The (001) surface of Y5SnS4 in I4/m (11.2 Å film) was studied in PBEsol, where its surface energy equals 0.58 J/m².

The (10-10) surface of LuPtSn in No. 189 (6.4 Å thick layer) was studied in HSE06 (remark: doubtful: it includes the strain energy of another functional's geometry), where its surface energy equals 1.43 J/m².

Pb5SnS4Se2 in P-3m1 was studied in r2SCAN (remark: doubtful), where its electron effective mass equals 0.16 electron masses.

Pt substituting for Cu (next to 2 Cu and 4 Zn) in Ba2Cu4Zn5 in C2/m (8.33% Pt) was studied in rev-vdW-DF2, where its density of states within about 0.4 eV of the Fermi level equals 0.447 states/eV per atom.

AlSr6Zn5 in No. 65 was studied in optB88-vdW, where its density of states within about 0.4 eV of the Fermi level equals 0.630 states/eV per atom.

Within HSE06, GeMg2O8Sn2 in No. 5 is found to have a formation energy of -2.02 eV per atom.

Within AM05, Zr on the Al site in paraelectric barium aluminate (1-in-12 replacement) is found to have a net spin moment of the cell of 0.999 μB and a largest spin moment on one atom of 0.102 μB.

Hf on the Nb site (site 1 of 3) in C6Nb3Si2W in No. 156 (1-in-9 replacement) was studied in HSE06 (remark: doubtful: the average over energy may be far from the value at the Fermi level itself, and can even change the other way), where its density of states within about 0.4 eV of the Fermi level equals 0.311 states/eV per atom.

Within HSE06, BaHfO6PbZr in No. 216 is found to have a computed band gap of 4.34 eV.

Within optB88-vdW, a neutral N vacancy defect (site 3 of 4) in Mo5N8V3 in No. 10 (32-site supercell) is found to have a density of states within about 0.4 eV of the Fermi level of 0.417 states/eV per atom.

Within vdW-DF-cx, Zr on the Y site in Co2Ga2Y in No. 67 (1-in-6 replacement) is found to have a density of states within about 0.4 eV of the Fermi level of 0.758 states/eV per atom.

B on the N site in pyrite-type GeN2 (1-in-16 replacement) was studied in r2SCAN+D3(BJ), where its substitution energy equals 2.04 eV.

The (11-20) surface of AuBa4Rh2Zn in No. 187 (4.5 Å thick layer) was studied in PET-OMat-S (machine-learned potential), where its surface energy equals 0.38 J/m².

Within PBEsol+DMFT, IrPt2RhSc2Zn2 in No. 115 is found to have a largest lasting moment of a d shell in the paramagnet of 0.059 μB, a largest instantaneous moment of a d shell of 1.116 μB and a mass enhancement of the quasiparticles of 1.032.

Within PBEsol, CdMgSTe in No. 26 is found to have a formation energy of -0.79 eV per atom.

Within PBEsol, CdHg3Ge2Te8 in C2 is found to have an electron effective mass of 0.07 electron masses.

Within PET-OMat-S (machine-learned potential), FeLiO6Pb2 in No. 15 (remark: not the ground state) is found to have a lowest optical phonon at the zone centre (negative if imaginary) of 38.95 cm⁻¹.

MnSi2Zr6 in No. 189 was studied in r2SCAN, where its formation energy equals -0.45 eV per atom.

Within r2SCAN, the (100) surface of GaMgZn in No. 12 (11.3 Å thick layer) is found to have a surface energy of 0.87 J/m².

Within HLE17, a neutral O vacancy (site 3 of 4) in Mg7NiO8 in P4/mmm (32-atom cell) is found to have a net spin moment of the cell of 4.003 μB and a largest spin moment on one atom of 1.485 μB.

O on the Cl site (10-fold site) in BaCl4Sr in No. 166 (1-in-16 replacement) was studied in HSE06, where its computed gap between filled and empty levels equals 3.743 eV, its net spin moment of the cell equals 1 μB and its largest spin moment on one atom equals 0.914 μB.

Within HSE06, neutral Bi on the Br site in a sheet of bismuth selenobromide (36-site supercell) (remark: doubtful) is found to have an ionization energy of 6.01 eV.

Within r2SCAN, neutral S on the Se site in CaSSeSr in No. 160 (28-site supercell) is found to have a mean outward shift of the defect site's first shell of neighbours of -0.050 Å and a largest shift of a host atom of 0.056 Å.

Within vdW-DF-C09, neutral Ag on the Sr site (4-fold site) in Ag2Sr3 in No. 148 (30-atom supercell, Ag-rich conditions) (remark: doubtful: it includes the strain energy of another functional's geometry) is found to have a formation energy of 1.41 eV.

The (010) surface of Ca3Ge4Zn2 in No. 12 (8.4 Å thick layer) was studied in optB88-vdW, where its density of states within about 0.2 eV of the Fermi level equals 0.351 states/eV per atom.

AlHf2MgNi4 in No. 164 was studied in HSEsol, where its computed band gap equals 0.00 eV.

Sn2PtS6 in C2/m was studied in LDA (remark: doubtful: it includes the strain energy of another functional's geometry), where its formation energy equals -0.56 eV per atom.

Within AM05, a neutral Ti vacancy defect in AlNi2Ti in No. 194 (32-site supercell) is found to have a density of states within about 0.4 eV of the Fermi level of 0.747 states/eV per atom.

Within r2SCAN, La2PdZn in P21/m is found to have a formation energy of -0.56 eV per atom.

CdHg6S2SeTe4 in No. 8 was studied in PBEsol, where its formation energy equals -0.20 eV per atom.

Ag2Al2Cu3 in No. 12 was studied in MACE-MPA-0 (machine-learned potential), where its bulk modulus equals 108 GPa.

A neutral Mg vacancy defect in InLa2MgN in No. 123 (30-atom host supercell, chemical potentials taken from the elemental phases) was studied in PBEsol, where its formation energy equals 1.43 eV.